Simulation summary

HSEsol predicts that Sn2FeTe2F2 (space group #115) has a highest spin moment of any atom of 3.270 μB.
HISS gives RuAuF6 (space group R-3m) a highest spin moment of any atom of 1.995 μB.
In the lab, Pu2O3 (P-3m1) shows an ordered moment of 0.85 μB (β, hexagonal La2O3 type, for Pu). DFT-r2SCAN gives β-plutonium sesquioxide a highest spin moment of any atom of 4.328 μB.
DFT-PBE gives HfCr6Ge6 (space group P6/mmm) a highest spin moment of any atom of 0.000 μB.
PBEsol+SOC predicts that NdCuSn3 (space group #107) (remark: not the ground state) has a highest spin moment of any atom of 3.255 μB and a highest atom-resolved orbital moment m_L in absolute value of 2.995 μB.
r²SCAN+rVV10 gives TiVPtS6 (space group #8) ((010) in-plane biaxial strain of -3%) a highest spin moment of any atom of 1.172 μB.
DFT-HSE06 predicts that GdNbO4 (space group I41/a) (+1.2% biaxial strain in the (001) plane) has a highest spin moment of any atom of 6.844 μB.
DFT-r2SCAN gives NpPd2Si2 (space group #139) ((110) in-plane biaxial strain of +2.4%) (remark: not the ground state; doubtful: the result may have an error that comes from the set-up or the analysis) a highest spin moment of any atom of 3.668 μB.
vdW-DF-C09 gives Sr3MgFe2O9 (space group P-3m1) (-4.5% biaxial strain in the (0001) plane) a highest spin moment of any atom of 2.107 μB.
DFT (LDA) gives K2MnGeF6 (space group #148) (up-up-down spin configuration) a highest spin moment of any atom of 4.082 μB and an energy relative to the ferromagnetically initialized state of -5.014 meV per Mn atom.
r²SCAN+rVV10 gives V4Cd5O12 (space group #15) (constrained to the V4Mn5O12 lattice) a highest spin moment of any atom of 1.539 μB.
PBEsol0 predicts that Mg4MnSe4Te (space group #82) has a highest spin moment of any atom of 4.493 μB.
HSE06+D3(BJ) gives RhSeSO8 (space group #8) a highest spin moment of any atom of 0.548 μB.
HSE06+D3(BJ) gives PrBr3 (praseodymium bromide) (space group #63) a highest spin moment of any atom of 1.912 μB.
r²SCAN+rVV10 gives Mg2MnCl6 (space group C2/m) (spins alternating (010) planes) a highest spin moment of any atom of 4.520 μB and a ΔE vs. FM start of -1.19 meV per Mn atom.
HLE16 gives SrRuFeO6 (space group #149) a highest spin moment of any atom of 2.868 μB.
DFT-PBEsol predicts that BaSrZrMnO6 (space group #216) (up-up-down spin configuration) has a highest spin moment of any atom of 2.327 μB and an energy relative to the ferromagnetically initialized state of -34.94 meV per Mn atom.
DFT-PBEsol gives CuSiF6 (copper fluorosilicate) (space group #2) (constrained to the CuGeF6 lattice) a highest spin moment of any atom of 0.754 μB.
optPBE-vdW predicts that KRuO3 (space group P21/c) (+1% biaxial strain in the (001) plane) has a highest spin moment of any atom of 0.612 μB.
PBEsol+SOC gives LaCuSb2O7Cl (space group #123) (under 3 GPa) a highest spin moment of any atom of 0.558 μB and a highest atom-resolved orbital moment m_L in absolute value of 0.039 μB.
HISS gives NpS2 (space group #129) a highest spin moment of any atom of 3.594 μB.
DFT-PBEsol gives YbFe2O4 (space group C2/m) (remark: 4f moments left out) a highest spin moment of any atom of 3.513 μB.
HSEsol predicts that Rb4IrO4 (space group #12) has a highest spin moment of any atom of 0.484 μB.
WC gives ZnNiO2 (space group #47) a highest spin moment of any atom of 1.361 μB.
DFT-PBEsol predicts that Cd2CrAl3O8 (space group #166) (constrained to the Zn2CrAl3O8 lattice) has a highest spin moment of any atom of 2.769 μB.
DFT-r2SCAN predicts that Ca2V3O8 (space group #12) has a highest spin moment of any atom of 0.866 μB.
mBEEF predicts that TiMnRuAl (space group #216) (parallel spins) has a highest spin moment of any atom of 2.769 μB.
SCAN predicts that MnGe2O5 (space group P-1) (remark: not the ground state) has a highest spin moment of any atom of 4.563 μB.
DFT (LDA) predicts that Ag2MnSiS4 (space group #121) (parallel spins) has a highest spin moment of any atom of 4.291 μB.
r²SCAN+rVV10+SOC gives C5H10N2NiO8 (space group #2) a highest spin moment of any atom of 1.702 μB and a highest atom-resolved orbital moment m_L in absolute value of 0.080 μB.
DFT-PBE predicts that Y2MnB2C2 (space group Ibam) has a highest spin moment of any atom of 2.600 μB.
WC gives H4FeO2Br2 (space group #12) (parallel spins) a highest spin moment of any atom of 3.243 μB.